Calculated properties

* monoclinic ordered Sb2Se2Te0.5S0.5 (No. 10), -1.5% biaxial strain parallel to (001): r2SCAN+D3(BJ) lattice constant a 6.866 Å, lattice constant b 3.982 Å, lattice constant c 10.14 Å, density 5.900 g/cm³, mean distance to the nearest neighbour 2.795 Å, shortest distance from Te to its first shell of neighbours 3.028 Å
* GeSi5N8 (F-43m), at 6 GPa: r2SCAN lowest optical phonon at the zone centre (negative if imaginary) 302.6 cm⁻¹, mean lattice thermal conductivity at 300 K 96.85 W/(m K), mean lattice thermal conductivity at 300 K with a single isotope of each element 104.1 W/(m K)
* hexagonal Ru7Al (No. 187): PBEsol resistivity from phonons at 300 K (in the basal plane) 9.528 μΩ cm, resistivity from phonons at 300 K (along c) 26.17 μΩ cm, electron-phonon coupling constant λ 0.436, electrons' mean free path at 300 K 7.345 nm
* cubic V3W5 (No. 229): PET-MAD-S 1.6 (machine-learned potential) lowest optical phonon at the zone centre (negative if imaginary) 134.5 cm⁻¹